Calculations on Sr on Zr's site next to Ta on Zr's site in monoclinic ZrO2 (P21/c) (charge 0, spin 1/2, about C1 symmetry, nucleus: Zr with 7 O at 2.03 to 2.47 Å, 2.04 Å from the atom with the most spin) with DD-PBE0 on HSE06 geometries (remark: this charge is never the stable one) yield a quadrupolar coupling constant of ⁹¹Zr of 29.8 MHz and a net spin within the atom's Voronoi cell of -0.016 electrons.